Computed values

Bi2RuAlO6 in I4/m by r2SCAN → density of states within about 0.2 eV of the Fermi energy 0.458 states/eV per atom, spin polarization around the Fermi energy -95.24 %, max. atomic spin moment m$_s$ 0.814 μ_B